First-principles data

We ran PBEsol on r2SCAN geometries on Pt diffusion via vacancies in ZrSi2 (Cmcm) (Zr-site substitution with a V_Zr partner, c < a < b setting) (remark: not checked against measurements; a lower resting form in this method isn't counted; the host rearranges differently round the pair and the lone vacancy) and found that its Eb(solute–vacancy), with Eb > 0 for attraction is -0.03 eV. When the band of the symmetric C-H stretch of CH3 bonded to C (the higher in wavenumber of 2 such; one mode per cell) at the reacting site after the step ZnEt2 → ZnEt* + Et* on bare Ir(111) surface (1.0 nm² surface cell) is calculated with r2SCAN+rVV10 (remark: noisy force constants; the product may have lower forms), the Cartesian interatomic force constant along the bond is 28.8 eV/Å². We ran DD-PBE0 on HSE06 geometries on the Si–Y complex (Si_Al–Y_Al) in wurtzite AlN (charge 0, spin 1/2, about C1 symmetry, nucleus: Y with 5 N at 2.15 to 2.92 Å, part of the defect, 2.96 Å from the atom with the most spin) and found that its Voronoi spin population of the atom is 0.188 electrons. When one extra Ni atom in a BPSG network with three B and two P to every 14 Si (q = +2, midgap Fermi level, mean over the most stable site in each supercell) is calculated with DD-PBE0 on r2SCAN geometries (remark: not checked against measurements; the glass is a bond-switching model), the solution energy referenced to the isolated Ni atom is -2.56 eV.